First-principles data

[HSEsol] Ag₁₆ScIn₇Al₈Se₃₂ (I-4, No. 82): formation energy = -0.68 eV/atom
[r2SCAN+rVV10] Ag₂SnSe₂S (Cmc2₁, No. 36): formation energy = -0.27 eV/atom
[HSE06] CTe₈S₇O₃₂ (P1, No. 1): formation energy = -0.98 eV/atom
[r2SCAN] Zn2Sb2O7 (C2/c): formation energy = -1.44 eV/atom
[r2SCAN] CuBe2GaTe4 (I-42m): formation energy = -0.39 eV/atom
[r2SCAN+rVV10] Zn₂Sn₂Sb₃N (C2, No. 5): formation energy = 0.03 eV/atom
[r2SCAN0] Rb16MgHg7F32 (Pmmm): formation energy = -2.54 eV/atom
[r2SCAN+rVV10] La3SnSi (I4/mcm): formation energy = -0.77 eV/atom
[r2SCAN] LiV₆₄Si₃₁C₃₂ (P-6m2, No. 187): formation energy = -0.58 eV/atom
[r2SCAN] BiCd₂AlO₆ (P2₁/c, No. 14): formation energy = -1.64 eV/atom
[r2SCAN] MgZr₃N (Pmn2₁, No. 31): formation energy = -0.69 eV/atom
[HSE06] Ho₃ScO₆ (R-3, No. 148): formation energy = -3.75 eV/atom
[r2SCAN+rVV10] Sc2CS (P63/mmc): formation energy = -1.58 eV/atom
[r2SCAN+rVV10] Cs-I, treated as non-magnetic: formation energy = 0.00 eV/atom
[r2SCAN] HeV₈C₈ (Imm2, No. 44), treated as non-magnetic: formation energy = -0.16 eV/atom
[HSEsol] ScInSe₂ (R-3m, No. 166): formation energy = -1.34 eV/atom